Simulation summary

formula	system	functional	remark	result
hydroxylated monoclinic HfO2(-111), with 2.3 terminal OH and 2.3 bridging OH per nm²	reaction OH* + MeOH → OMe* + H2O (surface group's replacement), 1.31 nm² cell	HSE06-D3(BJ)//r2SCAN+rVV10	not checked against measurements; the barrier may be largely the molecule's release from another site	energy barrier relative to the adsorbed reactants 0.43 eV; transition state energy E_TS referenced to the non-interacting reactants -0.97 eV; transition-state energy relative to the adsorbed products 0.05 eV; overall ΔE‡ including the desorption step (greatest rise from any state to any that follows it) 1.41 eV
amorphous InGaZnO4 of low density (5.53 g/cm³)	interstitial H (charge -1)	DFT (r2SCAN)	not checked against measurements; a learned potential made the glass; with the core hole its sign may differ; some sites include a lasting rearrangement of the glass; most sites probably have a lower form	O 1s initial-state core-level shift, 1σ across 32 sites, per-site mean over O within 4 Å of the defect, relative to the same atoms without the defect 0.08 eV